Calculated properties

| compound | space group | case | method | result |
|---|---|---|---|---|
| hexagonal Mg3Ir2CuIn3 | P-62m | (10-10)-oriented surface, 13.2 Å thick | r2SCAN | work function φ 4.15 eV |
| rhombohedral InGa4P5 | R3m | (11-20)-oriented surface, 7.8 Å thick | r2SCAN | calculated direct band gap 1.938 eV |
| tetragonal Mn2NiAl3 | P4/mmm | - | PBEsol | lowest Γ-point phonon frequency excluding acoustic modes (imaginary reported as negative) 147.2 cm^-1 |
| RuRh2Pd | P4/mmm | (110) surface, 3.8 Å film | PBEsol | average DOS within approximately ±0.2 eV of the Fermi level 2.042 states/eV per atom |
| Ge2SiC | Pm | In substituting for Si (next to 3 C), 1 in 6 | r2SCAN | substitutional energy 0.40 eV |
| rhombohedral CoPt2Ni4 | R3m | (11-20)-oriented surface, 5.2 Å thick | PBEsol | average DOS within approximately ±0.2 eV of the Fermi level 1.650 states/eV per atom; spin polarization around the Fermi energy -74.25 %; maximum local spin moment 2.003 μB |
| Zr2InN | Cmcm | (001) surface, 6.9 Å film | HSE06 | average DOS within approximately ±0.2 eV of the Fermi level 0.487 states/eV per atom |
| tetragonal TaPd | P4/mmm | (110)-oriented surface, 5.9 Å thick | PBEsol | γ_surf 2.56 J/m2 |